Relaxed structures from a DFT study of Hf on La's site next to interstitial H in La2O3 (P-3m1)

They can include metastable forms, forms that only their symmetry keeps from distorting, and reference structures, such as a clean host or a free molecule. Many lattices were held, and may come from another functional. Learned potentials proposed many of the starting structures, and made any amorphous part.

A supercell with the defect (1 H, 1 Hf, 47 La and 72 O atoms, charge -1, net moment 1 μB), relaxed in HSE06:
121
Lattice="0 13.6321 0 11.8057 -6.816 0 0 -6.816 -12.254" pbc="T T T"
O 5.928 -10.226 -12.244
O 7.921 -6.728 -12.179
O 5.877 -3.409 -12.244
O 3.884 0.088 -12.18
O 0.001 6.696 -12.24
O 11.804 -6.25 -11.968
La 7.826 -4.492 -10.754
La 3.98 2.324 -10.755
La 5.926 -7.931 -10.74
La 9.886 -7.838 -10.666
La 0 -4.694 -10.726
La 3.928 -4.539 -10.744
La 9.914 -1.248 -10.729
La 5.88 -1.115 -10.74
La 1.92 -1.022 -10.666
La 7.878 2.276 -10.744
La 1.893 5.569 -10.729
O 0 3.991 -10.363
O 0 -2.356 -10.267
Hf 0 1.916 -10.334
O 7.914 -9.068 -10.112
O 2.032 -5.738 -10.122
O 5.88 -5.675 -10.065
O 9.857 -5.475 -10.05
O 3.892 -2.252 -10.112
O 7.837 -2.241 -10.08
O 5.926 1.141 -10.066
O 9.775 1.077 -10.122
O 1.948 1.341 -10.052
O 3.97 4.575 -10.08
H -0.001 0.037 -9.402
O 5.926 -7.952 -8.301
O 9.772 -7.958 -8.308
O 3.904 -4.56 -8.276
O 7.849 -4.556 -8.278
O 0 -4.485 -8.301
O 9.804 -1.25 -8.322
O 2.034 -1.142 -8.307
O 5.88 -1.136 -8.301
O 0 2.273 -8.269
O 3.957 2.26 -8.279
O 7.902 2.256 -8.276
O 2.002 5.566 -8.322
La 0 -2.203 -7.722
La 9.885 1.048 -7.716
La 0 4.547 -7.66
La 1.922 7.864 -7.715
La 5.897 -5.69 -7.643
La 9.824 -5.686 -7.594
La 3.94 -2.293 -7.641
La 7.846 -2.287 -7.643
La 1.983 1.13 -7.593
La 5.909 1.126 -7.644
La 3.96 4.529 -7.643
La 7.867 4.523 -7.641
O 0 -0.011 -6.153
O 0.001 6.719 -6.155
O 7.894 -6.801 -6.149
O 9.872 -3.458 -6.123
O 1.944 -3.351 -6.089
O 5.921 -3.394 -6.123
O 3.913 0.016 -6.149
O 7.914 -0.047 -6.132
O 1.934 3.358 -6.123
O 5.884 3.42 -6.124
O 9.862 3.465 -6.09
O 3.892 6.77 -6.133
La 9.829 -7.973 -4.611
La 3.92 -4.547 -4.63
La 7.876 -4.545 -4.621
La 1.977 -1.157 -4.61
La 5.944 -1.15 -4.599
La 9.871 -1.112 -4.561
La 0 2.252 -4.61
La 3.931 2.271 -4.621
La 7.886 2.269 -4.63
La 1.936 5.704 -4.561
La 5.863 5.666 -4.6
La 0 9.15 -4.629
O 9.827 -5.688 -3.967
O 3.968 -2.266 -3.981
O 1.979 1.128 -3.967
O 5.901 1.121 -4.007
O 9.857 1.148 -3.962
O 7.839 4.549 -3.982
O 5.905 7.937 -4.008
O 1.95 7.964 -3.962
O 7.938 -2.264 -3.934
O 0 4.504 -3.896
O 3.869 4.553 -3.934
O 0 11.383 -3.938
O 7.851 -4.538 -2.214
O 1.971 -1.145 -2.196
O 5.986 -1.128 -2.18
O 0 2.209 -2.171
O 3.956 2.278 -2.214
O 7.842 2.259 -2.242
O 5.821 5.689 -2.18
O 9.835 5.671 -2.196
O 0 9.143 -2.202
O 3.964 9.075 -2.242
O 9.916 -1.093 -2.05
O 1.891 5.724 -2.05
La 9.789 -5.707 -1.523
La 3.955 -2.269 -1.526
La 7.931 -2.282 -1.497
La 2.017 1.109 -1.523
La 5.901 1.134 -1.546
La 9.836 1.252 -1.469
La 0 4.398 -1.488
La 3.875 4.535 -1.497
La 7.851 4.547 -1.526
La 5.906 7.95 -1.546
La 1.971 8.068 -1.47
La 0 11.374 -1.494
O 9.55 3.464 -0.155
O 2.256 10.28 -0.156
O 9.805 -3.517 -0.108
O 3.99 0.022 -0.085
O 2.002 3.3 -0.108
O 7.816 6.837 -0.085
